Computed values

r²SCAN+rVV10 run on α-cristobalite SiO2(101) with 4.9 single silanols per nm², surface O atom (bonded to H and Si, and to Hf of the adsorbate; level with the adsorbate-free surface's top heavy atom) beside the adsorbed product of the step O-H* + HfCp(NMe2)3 → O-Hf(NMe2)3* + CpH, coverage 0.61 per nm² (remark: the product may have lower forms) finished: bond length O-H = 0.97 Å, bond length O-Si = 1.65 Å, bond length O-Hf (to the adsorbate) = 2.54 Å
r2SCAN meta-GGA run on InGaZnO4 (space group P2/m), V_Zn center, ordered cation distribution, stable (not metastable) configuration for each charge state (remark: not checked against measurements) finished: lowest principal value of the elastic dipole (positive if it expands the crystal) (charge -2, Fermi level at the valence band top) = -7.8 eV, middle principal value of the elastic dipole (positive if it expands the crystal) (charge -2, Fermi level at the valence band top) = 1.0 eV, highest principal value of the elastic dipole (positive if it expands the crystal) (charge -2, Fermi level at the valence band top) = 2.9 eV
r²SCAN+rVV10 run on m-HfO2(-111) fluorinated to 18.3 F per nm², reaction Hf* + 4 F* + 2 CH3CN(g) → Hf vacancy + HfF4(CH3CN)2(g) at a top Hf atom (originally bonded to already come out onto the surface, 6.3 Å from its site, and has 6 F), 1.31 nm² supercell with the surface rebuilt (remark: not checked against measurements; the surface has many rebuilt forms, and lower ones may exist; the surface is metastable, as it has a lower form) finished: overall reaction energy per atom removed = 1.46 eV